| Crystal | Symmetry | Case | Theory | Result |
|---|---|---|---|---|
| Cr₂CoIr | I4/mmm | Ir-193 Moessbauer spectrometry | DFT (r2SCAN) | isomer shift against Ir metal (Ir) 1.41 mm/s |
| Fr₃IrH₆ | Fm3̄m | Ir-193 Moessbauer spectrometry | DFT (r2SCAN) | isomer shift against Ir metal (Ir) 0.01 mm/s; quadrupole splitting (Ir) 0.00 mm/s |
| TlFeIrO₆ | P312 | Ir-193 Moessbauer spectrometry | DFT (r2SCAN) | isomer shift against Ir metal (Ir) 0.66 mm/s |
| CaTaVIr₂ | I4̄m2 | Ir-193 Moessbauer spectrometry | DFT (r2SCAN) | isomer shift against Ir metal (Ir) 2.91 mm/s |